crystal & symmetry & functional & small-sphere absorption in water over the 400–700 nm range [μm²/μm³] & small-sphere absorption in water over the 700–1350 nm range [μm²/μm³] \\
\hline
strontium iridium germanide (SrIr4Ge6) & I-42m, #121 & DFT (r2SCAN) & 7.4 & 4.5 \\
intermetallic MnFe2Co3 & P4/mmm, #123 & DFT (r2SCAN) & 12 & 4.7 \\